DFT results

At the r²SCAN level, Sn4PdLa (No. 63) shows an average Bader volume of La of 24.2 Å³, an average Bader volume of Pd of 21.4 Å³ and an average Bader volume of Sn of 27.3 Å³.
According to r2SCAN+U, AgFe(SeO4)2 (C2/m) has an average Bader volume of Ag of 19.4 Å³, an average Bader volume of Fe of 7.5 Å³, an average Bader volume of Se of 8.4 Å³ and an average Bader volume of O of 14.9 Å³.
According to r²SCAN, KNpN2 (C2/m) has an average Bader volume of K of 19.7 Å³, an average Bader volume of Np of 17.6 Å³ and an average Bader volume of N of 16.4 Å³.
According to r2SCAN+rVV10, Bi4Sc5 (No. 87) has an average Bader volume of Sc of 14.4 Å³ and an average Bader volume of Bi of 48.3 Å³.
According to r²SCAN, Ga2In6Ca (No. 12) has an average Bader volume of Ca of 14.5 Å³, an average Bader volume of In of 26.9 Å³ and an average Bader volume of Ga of 23.8 Å³.
According to r²SCAN, ZrNa2GeSe4 (No. 10) has an average Bader volume of Na of 9.6 Å³, an average Bader volume of Zr of 13.9 Å³, an average Bader volume of Ge of 17.3 Å³ and an average Bader volume of Se of 34.6 Å³.
According to r²SCAN, HfTiO4 (P21212) has an average Bader volume of Hf of 9.9 Å³, an average Bader volume of Ti of 7.0 Å³ and an average Bader volume of O of 12.6 Å³.
According to r2SCAN+U, Co8O16TeAs2 (No. 14) has an average Bader volume of Co of 9.8 Å³, an average Bader volume of As of 7.7 Å³, an average Bader volume of Te of 8.5 Å³ and an average Bader volume of O of 12.6 Å³.
According to r2SCAN+U, Cr2YbK2CsO8 (No. 8) has an average Bader volume of Cs of 33.1 Å³, an average Bader volume of K of 19.1 Å³, an average Bader volume of Yb of 12.6 Å³, an average Bader volume of Cr of 7.6 Å³ and an average Bader volume of O of 16.8 Å³.
At the r2SCAN+U level, PuAgRb2Cl6 (No. 87) shows an average Bader volume of Rb of 30.4 Å³, an average Bader volume of Ag of 19.4 Å³, an average Bader volume of Pu of 20.2 Å³ and an average Bader volume of Cl of 33.8 Å³.
At the r2SCAN+rVV10 level, CuLa4Te3 (No. 13) shows an average Bader volume of La of 25.1 Å³, an average Bader volume of Cu of 33.3 Å³ and an average Bader volume of Te of 42.0 Å³.
According to r²SCAN, Co3Sb5As (No. 10) has an average Bader volume of Co of 12.9 Å³, an average Bader volume of Sb of 23.0 Å³ and an average Bader volume of As of 20.3 Å³.
At the r²SCAN level, BaSr2Zn (P4mm) shows an average Bader volume of Ba of 39.3 Å³, an average Bader volume of Sr of 45.7 Å³ and an average Bader volume of Zn of 46.7 Å³.
According to r²SCAN, NiBa2H6 (No. 64) has an average Bader volume of Ba of 25.8 Å³, an average Bader volume of Ni of 14.5 Å³ and an average Bader volume of H of 9.5 Å³.
At the r²SCAN level, RuMnTiHf (No. 216) shows an average Bader volume of Hf of 13.3 Å³, an average Bader volume of Ti of 10.0 Å³, an average Bader volume of Mn of 15.8 Å³ and an average Bader volume of Ru of 21.9 Å³.
According to r²SCAN, Ni2PtSi2 (P4/mbm) has an average Bader volume of Ni of 10.9 Å³, an average Bader volume of Pt of 18.0 Å³ and an average Bader volume of Si of 10.3 Å³.